Computed values

| Crystal | Symmetry | System | Theory | Lowest optical phonon frequency at Γ (imaginary shown as negative) [cm-1] |
|---|---|---|---|---|
| CdNSe3 | R-3 | - | HSE06+D3(BJ) | 53.51 |
| ThSeF2 | Pmmn | - | DFT (r2SCAN) | 72.08 |
| In4GaP4As | I-4m2 | at 2 GPa | DFT-PBEsol | 43.35 |
| Mo2IrSi3 | P4/mmm | +3% (110) biaxial strain, out-of-plane dimension fixed | hybrid DFT (HSE06) | -33.13 |